Simulation summary

When the (0001) surface of ilmenite-type ZnTiO3 in R-3 (4.6 Å film) is calculated with HSEsol, the calculated band gap is 4.53 eV. Experiment gives bulk ZnTiO3 (R-3) a band gap of 3.1 eV. When the KSbSe2(001) surface in P2/c, #13 (d_slab = 6.3 Å) is calculated with DFT (r2SCAN), the electron affinity is 3.74 eV.